First-principles data

When a (110)-oriented surface of cubic Sc-Ir-Co-Ga compound ScIrCoGa [F-43m, #216] (6.4 Å film) is calculated with DFT-PBEsol, the surface energy is 1.93 J/m2.
When Nb substituting for Mg in MgSiO3 post-perovskite [Cmcm] (1 in 12) is calculated with DD-r²SCANH, the computed widest gap near the Fermi level is 4.627 eV, the computed gap between filled and empty levels is 3.912 eV, the net spin moment of the cell is 1 μB and the largest spin moment on one atom is 0.623 μB. In the lab, undoped MgSiO3 (enstatite, Pbca) shows a band gap of 8.8 eV (300 K, normal-incidence specular reflectance).